DFT results

At the HSE level, Cl<sub>S</sub> (site 3 of 4) in a sheet of Sn<sub>3</sub>GeS<sub>4</sub>Se<sub>4</sub> (substituted fraction x = 1/12) (remark: doubtful) shows a work function of 5.3 eV.
At the GGA-PBEsol level, V<sub>Se</sub><sup>0</sup> (next to 2 Cr and 1 Mn) in a sheet of CrMnSe<sub>4</sub> (cell size N<sub>atoms</sub> = 36) (remark: doubtful) shows a work function of 5.1 eV.
At the BEEF-vdW level, the (111) surface of Ti6Sn2O in Fm-3m (9.5 Å film) shows a work function of 4.4 eV.
According to HSE, Ir<sub>3</sub>Rh<sub>3</sub>Pt (0001) in R-3 (8.8 Å thin film) has a work function of 5.3 eV.
At the GGA-PBEsol level, CaAu<sub>2</sub>Al (11-20) in R-3m (6.7 Å thin film) shows a work function of 3.2 eV.
At the HSE12s level, SrGaSi (11-20) in P-6m2 (16.6 Å thin film) shows a work function of 3.8 eV.
According to GAM, WRh<sub>8</sub> (100) in I4/mmm (8.1 Å thin film) has a work function of 4.3 eV.
According to HSE, ScZr<sub>8</sub> (10-10) in P6/mmm (7.4 Å thin film) has a work function of 4.2 eV.
At the mTASK level, Fe<sub>3</sub>Pt<sub>2</sub>Pd (001) in P2/m (13.0 Å thin film) shows a work function of 4.3 eV.
According to HSEsol, the (0001) surface of NiCu8Ga6 in R-3 (9.9 Å film) has a work function of 4.3 eV.
At the r²SCAN level, La<sub>2</sub>AuCu (110) in Pmn2<sub>1</sub> (7.9 Å thin film) shows a work function of 2.9 eV.
At the LDA level, a (10-10) film of YAgSn (about 8 Å thick, with Au for the outermost Ag) shows a work function of 4.9 eV.
At the SG4 level, Y<sub>3</sub>CBi (100) in P4/mbm (10.3 Å thin film) shows a work function of 2.7 eV.
According to vdW-DF-cx, the (100) surface of Rh7In3 in C2/m (13.7 Å film) has a work function of 4.5 eV.
At the r2SCAN+SOC level, the (110) surface of MgLa3Al2 in P4/mmm (7.9 Å film) shows a work function of 3.1 eV.
At the GGA-PBEsol level, La<sub>3</sub>IrSn<sub>3</sub>Ge<sub>2</sub> (10-10) in P-62m (19.8 Å thin film) (remark: doubtful: the cells may differ in a second way, such as a distortion that only some of them made, so their differences needn't come from the stated change) shows a work function of 2.8 eV.
According to GGA-PBEsol, TiPt<sub>7</sub> (100) in I4/mmm (3.9 Å thin film) has a work function of 5.5 eV.
At the LDA level, a (111) thin film of Mg<sub>3</sub>Ga (slab thickness of about 12 Å) shows a work function of 3.9 eV.
According to LDA, a free-standing 2D crystal of MoReSe<sub>4</sub> in Pmmn (4-layer) has a work function of 4.5 eV.
At the r²SCAN level, Cr<sub>3</sub>Rh<sub>7</sub> (110) in C2/m (14.4 Å thin film) (remark: not the ground state; doubtful) shows a work function of 4.6 eV.
At the GGA-PBEsol level, FeRh<sub>3</sub>Al<sub>2</sub> (101) in P4/mmm (5.6 Å thin film) shows a work function of 4.3 eV.
According to r²SCAN, the (010) surface of ScCuGa2 in Cmcm (9.6 Å film) has a work function of 3.7 eV.
At the HSE level, the (11-20) surface of WCr3Al2C2 in P3m1 (5.7 Å film) (remark: doubtful) shows a work function of 4.2 eV.
According to BEEF-vdW, a (110) film of NbVMn2 (about 10 Å thick) has a work function of 4.7 eV.
At the r2SCAN+D3(BJ) level, a (001) thin film of MgZnO<sub>2</sub> (film thickness ~12 Å, {110}-oriented with respect to the parent cubic axes, Cu in place of the outermost Zn) (remark: doubtful) shows a work function of 6.0 eV.
At the SCAN+rVV10 level, TaNbP<sub>2</sub> (010) in Pc (9.4 Å thin film) (remark: doubtful) shows a work function of 4.1 eV.
At the LDA level, Bi<sub>2</sub>Pd (110) in Fm-3m (11.9 Å thin film) shows a work function of 4.3 eV.
At the r²SCAN level, Cl substituting for S (next to 2 Mo and 1 W) in a sheet of WMoS2Se2 (1 in 12) (remark: doubtful) shows a work function of 3.7 eV.
At the r²SCAN level, a (110) thin film of ScAu (slab thickness of about 14 Å) shows a work function of 3.7 eV.
According to r2SCAN+SOC, BaYPd<sub>2</sub>Ga<sub>2</sub> (11-20) in P-3m1 (9.0 Å thin film) has a work function of 3.1 eV.
At the r2SCAN+SOC level, LaCuZnGa<sub>2</sub> (100) in I-4m2 (6.4 Å thin film) shows a work function of 3.7 eV.
At the LDA level, Y<sub>3</sub>Sn<sub>7</sub> (100) in Cmmm (8.7 Å thin film) shows a work function of 3.9 eV.